With PBEsol ΔSCF on r2SCAN+rVV10 geometries, we obtain for a Cl atom (bonded to Si; Cl-Si 2.18 Å) of intact adsorbed SiH2Cl2 on Si(100)-(2×1), with one NH2 and one H on each dimer, and every NH2 on the same side of the row (coverage 0.85 per nm²) (remark: not checked against measurements; at best metastable, as a reacted form is lower) a Cl 2p3/2 CLS vs. Si-bonded Cl in gas-phase SiH2Cl2 of -3.72 eV.
With PBEsol ΔSCF on r2SCAN+rVV10 geometries, we obtain for a Cl atom (bonded to Zr, and to Ir of the surface; one of 3 alike) of intact adsorbed ZrCl4 on uncovered (111) face of iridium (coverage = 0.98/nm2) (remark: not checked against measurements) a Cl 2p3/2 binding energy plus the adsorbate-free surface's work function minus the 2p3/2 binding energy of Cl bonded to Zr in gaseous ZrCl4 of -2.02 eV.
With PBEsol ΔSCF on r2SCAN+rVV10 geometries, we obtain for a Cl atom (bonded to Hf of the surface) of reacted SiCl4 (split into Cl3Si (on O) and Cl (on Hf)) on amorphous HfO2 surface with OH at an areal density of 6.7 nm⁻² (coverage = 0.84/nm2) (remark: not checked against measurements; one small patch, and a learned potential made the glass; other products may be lower) a Cl 2p3/2 CLS vs. Si-bonded Cl in gas-phase SiCl4 of -4.47 eV.
With RPBE ΔSCF on r2SCAN+rVV10 geometries, we obtain for a Cl atom (bonded to Hf, and to 2 Ru of the surface) of intact adsorbed HfCl4 on Ru(0001) with one hcp-bound O atom per four top-layer Ru atoms (2×2 periodicity) (coverage = 0.99/nm2) (remark: not checked against measurements) a Cl 2p3/2 binding energy plus the adsorbate-free surface's work function minus the 2p3/2 binding energy of Cl bonded to Hf in gaseous HfCl4 of -2.20 eV.